DFT results

1. baddeleyite-type HfO2, Li_i-Y_Hf, charge +1, spin 1/2, about C1 symmetry, nucleus: O with 2 Hf at 2.10 to 2.23 Å and 1 Y at 2.28 Å, with the most spin: DD-PBE0 on HSE06 geometries (remark: a lower, rearranged state exists) ¹⁷O A_iso -41.1 MHz, ¹⁷O dipolar hyperfine coupling T (A∥ = a_iso + 2T) -117 MHz, nuclear quadrupole coupling constant of ¹⁷O -14.1 MHz, local spin population from Voronoi analysis 0.782 electrons